DFT results

Calculations on the TeCl₂⁻ + Cl dissociation channel of electron attachment to an isolated TeCl₃ molecule with PBE0-D3(BJ)//ωB97X-D3(BJ) (remark: not checked against measurements) yield a thermochemical threshold E_th(0 K) of -0.95 eV.